We ran hybrid DFT (HSE06) on tetragonal Sc$_4$ZrHg (P4/mmm) and found that its average DOS within approximately ±0.2 eV of the Fermi level is 1.090 states/eV per atom.

When tetragonal Ti$_3$Au$_5$ (P4/mmm) (strained +1.5% in shear between [001] and [100]) is calculated with DFT (PBEsol) (remark: doubtful: the cells may be in different spin or electronic states, so their differences needn't come from the stated change), the average DOS within approximately ±0.2 eV of the Fermi level is 0.838 states/eV per atom, the spin polarization near E$_F$ is -8.70 %, the max. atomic spin moment m$_s$ is 0.276 μ_B and the E(ε) − E(0) is -0.026 meV atom⁻¹.

We ran GAM on tetragonal Au$_5$Li$_4$ (I4/mmm) (remark: doubtful) and found that its average DOS within approximately ±0.2 eV of the Fermi level is 0.375 states/eV per atom.

When cubic CoAu$_3$ (Pm-3m) (lattice parameters set to CoPt$_3$ values) is calculated with DFT (r2SCAN), the average DOS within approximately ±0.2 eV of the Fermi level is 0.333 states/eV per atom, the ⟨v$_F$⟩ is 7.272 10⁵ m/s, the C11 is 288.9 GPa, the C12 is 291.1 GPa, the C44 is 67.42 GPa and the max. atomic spin moment m$_s$ is 1.973 μ_B.